Computed values

| formula | symmetry | method | result |
|---|---|---|---|
| GeH2I2 | C2/m, No. 12 | HSE06 | computed least direct gap 3.16 eV; computed band gap with spin-orbit coupling 2.64 eV; computed least direct gap with spin-orbit coupling 2.95 eV |
| CuZnAs | P63mc, No. 186 | HSE06 | computed least direct gap 0.22 eV; computed band gap with spin-orbit coupling 0.08 eV; computed least direct gap with spin-orbit coupling 0.16 eV |
| Na2LaPuS4 | P2/m, No. 10 | HSE06 | computed least direct gap 2.27 eV |
| Rb3Y2NpSe6 | C2/m, No. 12 | r2SCAN+rVV10 | computed least direct gap 1.23 eV; computed band gap with spin-orbit coupling 1.05 eV |
| KCdTiCl6 | C2/c | r2SCAN+U+rVV10 | computed least direct gap 1.85 eV |
| Fe2AsSe3 | Pm, No. 6 | HSE06 | computed least direct gap 0.49 eV |
| NbV3(PO4)6 | P1 | HSE06 | computed least direct gap 2.08 eV |
| Cs5PtO2Se | P4/mmm | HSE06 | computed least direct gap 1.57 eV |